Formula & Space group & Method & Remark & Energy relative to the P41212 structure [meV/atom] \\
\hline
SiO$_{2}$ (silicon(IV) oxide) & I4$_{1}$/amd, tetragonal & revPBE+D3(BJ) & doubtful: it includes the strain energy of another functional's geometry & 119.3 \\